| crystal | symmetry | case | theory | remark | result |
|---|---|---|---|---|---|
| hydroxylated hexagonal La2O3(0001), with 10.0 OH per nm² | - | band of the O-H stretch of weakly hydrogen-bonded OH bonded to three La (the higher in wavenumber of 2 such; one mode per cell), 1.2 nm² cell | PBEsol | not checked against measurements; one of several forms of this termination; rough, from few k-points | sum of the two in-plane components of the infrared intensity per cell 420 km/mol |
| amorphous GaZnO_x (Ga/Zn = 1/1) | - | O atom (bonded to 2 Ga and 1 Zn; 3.01 Å from the defect) at interstitial H (charge -1; as a hydroxyl; nearest metals Zn at 2.6 Å, Ga at 2.6 Å, Zn at 2.7 Å, Zn at 2.8 Å and Ga at 2.9 Å) | HSE06 on r2SCAN geometries | such values missed their lab check; a learned potential made the glass; metals trap two of the electrons | ¹⁷O NMR quadrupolar coupling parameter C_Q 5.36 MHz |
| wurtzite AlN | P63mc | Y on Al's site next to a vacancy of N, in its lowest form at each charge | HSE06 | not checked against measurements | defect relaxation volume in charge state +1 at E_F = E_VBM 9.1 Å3; relaxation volume of the defect with charge +1, electron chemical potential at the CBM 16.1 Å3; slope of defect formation energy vs. (001) biaxial tensile strain, charge state +1, Fermi level at VBM -135 meV/%; strain derivative of the defect formation energy for uniaxial stress along [100] (tensile strain positive), charge state +1, E_F at the VBM, minimum over defect orientations -63 meV/%; maximum strain derivative of the defect formation energy over orientations, uniaxial tension along [100], charge state +1, Fermi level at the VBM -16 meV/% |
| intermediate of the gas-phase ligand exchange Nb((CH3)3CN)(N(CH3)2)3 + SiH2I2 → Nb((CH3)3CN)(N(CH3)2)2I + SiH2IN(CH3)2 | - | singlet, with both the reactant and the product bonds | ωB97M-V//ωB97X-D3(BJ) | not checked against measurements | enthalpy minus the summed enthalpies of the isolated reactants, all at 298 K -47.2 kJ/mol |
| ordered In0.25Al0.75As | P-43m | substitutional gold on the aluminum site (Au_{Al}), atomically ordered alloy | r²SCAN | the spin is unsure | unpaired-spin count for q = -1 1; unpaired-spin count for q = -2 0.0; local magnetic moment on the Au atom in charge state -1, within its PAW sphere 0.18 μB |
| gaseous TaCl4(hfac)⁻ | - | doublet, anion of: tetrachloro(hexafluoroacetylacetonato)tantalum | ωB97X-D3(BJ) | - | q_Hirshfeld(Ta) 0.63 e; lowest Hirshfeld (stockholder) charge at any one chlorine centre -0.26 e; most positive chlorine Hirshfeld atomic charge -0.24 e; Hirshfeld charge on the hexafluoroacetylacetonato ligand -0.63 e; Hirshfeld atomic spin population of tantalum 0.11; lowest Hirshfeld atomic spin density among the Cl atoms 0.01 |
| Σ5 (210)[001] symmetric tilt GB in CsCl-type RuAl with Co on Al sites | - | boundary loaded with 0.84 solute atoms per nm² | PBEsol | not checked against measurements | E_seg at the most stable site vs. the same site type in bulk RuAl (negative if bound) -0.30 eV |
| gallium(III) arsenide | - | substitutional molybdenum on the gallium site (Mo_{Ga}), overall spin moment 1 μB when the defect charge is 0, 0 μB when it is -1 | HSE06 | the spin is unsure; such values missed their lab check | FWHM at 0 K of the luminescence from hole capture by a centre of charge -1 0.09 eV |